We ran r²SCAN on Ni2NbSb (space group P63/mmc) and found that its ε2^inter(0.5 eV) is 30, its ε2^inter(0.75 eV) is 39, its ε2^inter(1 eV) is 37, its ε2^inter(1.25 eV) is 21, its ε2^inter(1.5 eV) is 21 and its ε2^inter(2 eV) is 28.
We ran r²SCAN on rhombohedral Ru4Al3Si (space group R-3m, #166) and found that its ε2^inter(3 eV) is 12 and its ε2^inter(5 eV) is 6.9.
We ran r²SCAN on tetragonal Ta5Ru (space group P4/mmm, #123) and found that its ε2^inter(0.5 eV) is 77, its ε2^inter(0.75 eV) is 44, its ε2^inter(1 eV) is 38, its ε2^inter(1.25 eV) is 31, its ε2^inter(1.5 eV) is 31 and its ε2^inter(2 eV) is 23.
We ran r²SCAN on orthorhombic Y4Ni3Pd (space group Pmm2, #25) and found that its ε2^inter(3 eV) is 11 and its ε2^inter(5 eV) is 5.5.
We ran r²SCAN on hexagonal ordered SrCuAs0.5P0.5 (space group P-6m2, #187) and found that its ε2^inter(3 eV) is 12 and its ε2^inter(5 eV) is 5.9.
When orthorhombic VFe4Ga (space group Cmmm, #65) is calculated with r²SCAN, the ε2^inter(0.5 eV) is 54, the ε2^inter(0.75 eV) is 37, the ε2^inter(1 eV) is 29, the ε2^inter(1.25 eV) is 27, the ε2^inter(1.5 eV) is 28 and the ε2^inter(2 eV) is 25.
When Ni13Ga9 (space group C2/m) is calculated with r²SCAN, the ε2^inter(3 eV) is 8.1 and the ε2^inter(5 eV) is 11.
When rhombohedral Sr2Ca2Au3 (space group R-3m, #166) is calculated with r²SCAN, the ε2^inter(3 eV) is 4.0 and the ε2^inter(5 eV) is 4.2.
When rhombohedral Sr2Mg7 (space group R-3m, #166) is calculated with r²SCAN, the ε2^inter(0.5 eV) is 78, the ε2^inter(0.75 eV) is 56, the ε2^inter(1 eV) is 34, the ε2^inter(1.25 eV) is 23, the ε2^inter(1.5 eV) is 19 and the ε2^inter(2 eV) is 12.
When orthorhombic YIr2Ga3 (space group Cmcm, #63) is calculated with r²SCAN, the ε2^inter(0.5 eV) is 28, the ε2^inter(0.75 eV) is 31, the ε2^inter(1 eV) is 37, the ε2^inter(1.25 eV) is 26, the ε2^inter(1.5 eV) is 21 and the ε2^inter(2 eV) is 18.
We ran r²SCAN on orthorhombic LaAu5Ga3 (space group Cmcm, #63) and found that its ε2^inter(3 eV) is 13 and its ε2^inter(5 eV) is 5.4.
When orthorhombic Ta2IrB2 (space group Immm, #71) is calculated with r²SCAN, the ε2^inter(0.5 eV) is 55, the ε2^inter(0.75 eV) is 51, the ε2^inter(1 eV) is 40, the ε2^inter(1.25 eV) is 36, the ε2^inter(1.5 eV) is 31 and the ε2^inter(2 eV) is 23.